Compound	Space group	Case	Method	Surface energy γ [J m-2]
CoP	Pnma	(100) surface, 5.0 Å film	MACE-MPA-0 (machine-learned potential)	2.14